Simulation summary

* Bi4MnTe7 (C2/m): HSE06 hybrid DFT theoretical band gap 1.17 eV